| crystal | symmetry | functional | volume [Å³/atom] |
|---|---|---|---|
| La2SiO2 | I4/mmm | HISS+SOC | 22.3 |